Calculated properties

Li6CoFe(CO3)2(PO4)2 [Pm, No. 6]
functional: r2SCAN+U shifted to the HSE06 gap
refractive index n along [010] at λ = 589 nm: 1.61
RI at 589 nm (vibration direction 31° from a): 1.67
refractive index n for 589 nm light polarised at 24° to the c axis: 1.70

BaTeSe3 [P2_1/m, No. 11]
functional: r2SCAN+rVV10 shifted to the HSE06 gap
refractive index n for 589 nm light polarised at 3° to the c axis: 2.85
n(589 nm) nearly ⊥ bc: 3.29
refractive index n along [010] at λ = 589 nm: 4.11

C8H7ClN2 [C2/c, No. 15]
functional: r2SCAN+rVV10 shifted to the HSE06 gap
refractive index n for 589 nm light polarised at 31° to the c axis: 1.60
refractive index n along [010] at λ = 589 nm: 1.84
RI at 589 nm (vibration direction 20° from a): 1.98

Na4HgI4 [I4/m, No. 87]
functional: r2SCAN+rVV10 shifted to the HSE06 gap
RI at 589 nm (polarization ⊥ c): 1.93
index of refraction for c-polarized light (589 nm): 1.91

Rb3NpPu2S6 [C2/m, No. 12]
functional: r2SCAN+rVV10 shifted to the HSE06 gap
index of refraction at 589 nm almost perpendicular to the ab-plane: 2.21
n (λ = 589 nm, E at 37° to b): 3.12
RI at 589 nm (vibration direction 37° from a): 3.55

Sm3MgAlS7 [P6_3, No. 173]
functional: r2SCAN shifted to the HSE06 gap
RI at 589 nm (polarization ⊥ c): 2.56
index of refraction for c-polarized light (589 nm): 2.55

Cs2CuI2Cl4 [I4/mmm]
functional: r2SCAN+rVV10 shifted to the HSE06 gap
RI at 589 nm (polarization ⊥ c): 2.12
index of refraction for c-polarized light (589 nm): 2.60

Ag2HfCl6 [P-31m, No. 162]
functional: r2SCAN+rVV10 shifted to the HSE06 gap
RI at 589 nm (polarization ⊥ c): 1.96
index of refraction for c-polarized light (589 nm): 1.90